Computed values

| compound | symmetry | case | method | remark | CBM depth below vacuum [eV] |
|---|---|---|---|---|---|
| lead aluminate (PbAl2O4) | Ama2 | (100) surface plane, terminated by a half layer of PbO, with AlO beneath, from the bulk band edges | HSE | - | 2.34 |
| lithium dysprosium tetraphosphate (LiDyP4O12) | C2/c | (20-1) surface plane, O-terminated, with O and P beneath, from the bulk band edges | HSE | 4f levels left out | 3.02 |